DFT results

Within rSCAN, a 2D form of Sn₂ZrSe₅S is found to have a conduction band minimum below the vacuum level of 5.67 eV.